First-principles data

The La_Sc defect in ScBiO3 [R3c, No. 161] (sublattice concentration 1/6) was studied in PBEsol, where its computed largest spacing between adjacent energy levels near the Fermi level equals 2.699 eV and its computed energy of the lowest unoccupied state relative to the highest occupied state equals 2.699 eV.
A neutral O interstitial in HfThSi2O8 [I-4m2] (36-atom cell) was studied in HSE06, where its computed largest spacing between adjacent energy levels near the Fermi level equals 6.287 eV and its computed energy of the lowest unoccupied state relative to the highest occupied state equals 6.287 eV.